Computed values

[MS1] ordered Sn0.2Ge0.8 (space group R3m, No. 160) (remark: doubtful: it includes the strain energy of another functional's geometry): formation energy = 0.06 eV/atom
[r2SCAN] AgAcPH (space group P4/nmm), +2.4% shear strain between [100] and [001]: energy relative to the unstrained cell = 1.874 meV/atom, shear stress = 1.309 GPa